Crystal	System	Method	Remark	Kinetic energy of the reflected Kr [eV]	Share of its energy that the reflected Kr keeps [%]
amorphous SiO2 with 4.1 Si-CH3 per nm²	one impact of a neutral 25 eV Kr atom, incident along the normal, on a line that passes 0.98 Å from H 1.2 Å above the top and 1.54 Å from H 1.4 Å above the top, slab at 0 K	r2SCAN molecular dynamics	not checked against measurements; the total energy wasn't well conserved; the error in the total energy is over a tenth of the energy lost; one trajectory, not a mean; a learned potential made the glass	2.06	8.2